Computed values

crystal  symmetry  functional  mean distance from S to its 2 nearest neighbours [Å]  mean distance from Se to its 2 nearest neighbours [Å]
monoclinic AlKSeS  C2  HSE06  2.253  2.392